Calculated properties

Cu_i[0] in AlCuSe4Sn (space group Imma) (28-atom supercell) was studied in GGA-PBEsol, where its theoretical E_LUMO − E_HOMO equals 0.000 eV.
Within PET-OMat-S (machine-learned potential), CN2NbTa2 (space group P3m1) is found to have an atomic volume of 11 Å³/atom.
Within r²SCAN, BFeSr (space group P4/nmm) (remark: doubtful: it includes the strain energy of another functional's geometry) is found to have an enthalpy of formation of -0.1 eV atom⁻¹.
Hf3PTe3 (space group P21/m) was studied in HSE06, where its theoretical band gap equals 0.0 eV.
A (11-20)-oriented surface of InSe2V (space group P-6m2) (8.2-Å-thick slab) was studied in HSE06, where its work function Φ equals 4.8 eV.
Within r²SCAN, Cd2CuGaTe4 (space group I-42m) is found to have an atomic volume of 31 Å³/atom.
AgAl3Co2 (space group P4/mmm) was studied in mBEEF, where its theoretical band gap equals 0.0 eV.
In2CoNiSb2 (space group R3m) was studied in GGA-PBEsol, where its atomic volume equals 19 Å³/atom.
A (001)-oriented film of Al2CaGa (thickness t ≈ 11 Å (ordered-cell indices), In substitution at the outermost Al sites) was studied in r²SCAN, where its work function Φ equals 4.2 eV.
Within r2SCAN+D3(BJ), Sb2SeSnTe4 (space group P1) is found to have an atomic volume of 36 Å³/atom.
Within LDA, V_Ta[0] (site 2 of 2) in Co12NbTa3 (space group Cmmm) (32-atom supercell) is found to have a DOS near E_F (about ±0.4 eV) of 1.367 states/eV per atom, a spin polarisation near the Fermi level of -13.39 %, a total magnetization of the cell of 6.243 Bohr magnetons and a largest single-site spin moment (m_max) of 0.426 Bohr magnetons.
Within HSE06, NaO5PTe (space group P-1) is found to have an absorption edge at α = 10 μm⁻¹ of 5.753 eV, a reflectance at 589 nm of 7.399 %, a RI at 589 nm of 1.747, an absorption index k at 589 nm of 0.000, a RI at 193 nm of 2.107 and an absorption index k at 193 nm of 0.692.
Ba3Zn4Ge2 (space group C2/m) was studied in GGA-PBEsol, where its DOS near E_F (about ±0.4 eV) equals 0.610 states/eV per atom.
Within EAM (force field), Au2NiPd3Ta2 (space group C222) (remark: doubtful: it relaxed to a cell whose proportions differ from the given one's by over 8%) is found to have an atomic volume of 16 Å³/atom.
Within LDA, Ni2PbSn3Zn (space group Cm) is found to have a DOS near E_F (about ±0.4 eV) of 0.414 states/eV per atom.
Within r²SCAN, CoNiCu (space group P4/nmm) is found to have a net magnetic moment μ of 0.8 μB per atom.